platinum palladium selenide PtPdSe₄ in P2₁/c, (010) facet, 5.9 Å thick layer by DFT (PBEsol) => electron affinity χ 4.24 eV